{"formula": "MgCdZn4O6", "sg": "P3", "case": "biaxially strained by -3% in the (0001) plane", "xc": "r2SCAN", "cell volume per atom [Å^3/atom]": 12}